DFT results

RbAgCuBr6 in Cm, No. 8; r2SCAN+rVV10; m_e*: 1.20 m0
Ba3Sr2In4 in P-3m1, No. 164; r²SCAN; bare plasma frequency ω_pl: 2.67 eV; Fermi velocity v_F (rms): 3.81 ×10⁵ m/s; figure of merit ρ_0λ: 28.7 ×10⁻¹⁶ Ω m²; smallest intraband plasma frequency: 2.47 eV; largest principal value of ω_p: 3.03 eV; ρ × λ (best axis): 25.7 ×10⁻¹⁶ Ω m²
Ti2Mn3Fe in R-3m, No. 166; r²SCAN; average volume per atom: 13.2 Å³ per atom
VFe2Zn in Fm-3m, No. 225; r²SCAN; bare plasma frequency ω_pl: 4.01 eV; Fermi velocity v_F (rms): 2.44 ×10⁵ m/s; figure of merit ρ_0λ: 9.34 ×10⁻¹⁶ Ω m²; spin polarization P of the electric current: 48 %